Calculated properties

Crystal & Case & Functional & Remark & Result \\
\hline
SiGe:Al (F-43m, N_Al = 7.3×10²⁰ cm⁻³, 3.12% of Si sites) & ordered alloy, neutral dopants in a periodic supercell, undoped r2SCAN lattice parameters, without SOC & r²SCAN & not checked against measurements & Fermi-surface band velocity as a fraction of the undoped band's, corrected for folding by the dopant superlattice 0.99; retained spectral weight (unfolded band, Fermi surface) 92 %; Al band character at E$_F$ 2.5 %; pre-doping band weight on the replaced atom at E$_F$ 1.3 % \\
the gas-phase dissociation GeFBr2⁺ → GeBr2 + F⁺ & - & ωB97M-V//ωB97X-D3(BJ) & not checked against measurements & fragmentation energy at 0 K 12.10 eV \\
an isolated pair of neutral S and Ge atoms & lowest electronic state found, relative to the separate atoms & scalar-relativistic LDA & not checked against measurements & energy relative to the separated atoms at R = 1.1 Å 47.80 eV; energy relative to the separated atoms at R = 1.2 Å 28.84 eV; energy relative to the separated atoms at R = 1.3 Å 15.80 eV; energy relative to the separated atoms at R = 1.4 Å 6.993 eV; energy relative to the separated atoms at R = 1.5 Å 1.190 eV; energy relative to the separated atoms at R = 1.6 Å -2.513 eV \\
B + Cd system (two neutral atoms in free space) & vs. E$_{cm}$, classical scattering on the repulsive part of V(r), lowest state found & scalar-relativistic MP2 & not checked against measurements & diffusion cross section at 100 eV 2.47 Å²; diffusion cross section at 300 eV 1.42 Å²; diffusion cross section at 1000 eV 0.658 Å²; diffusion cross section at 3000 eV 0.281 Å² \\